Computed values

| Compound | Space group | Theory | Remark | Enthalpy of formation [eV atom⁻¹] | observed |
|---|---|---|---|---|---|
| ScAlO3 | R3c, No. 161 | r²SCAN+D3(BJ) | - | -3.6 | - |
| Ga2Al3Sb5 | C2 | DFT-PBE | doubtful: it includes the strain energy of another functional's geometry | -0.2 | - |
| Hg2ZnTe3 | Imm2, No. 44 | PET-MAD-S 1.6 (machine-learned potential) | - | -0.3 | - |
| BCT-ZnO | - | DFT-PBE | doubtful: it includes the strain energy of another functional's geometry | -1.4 | ZnO (wurtzite, P63mc): formation enthalpy = -350 kJ/mol, or -1.81 eV/atom (300 K) |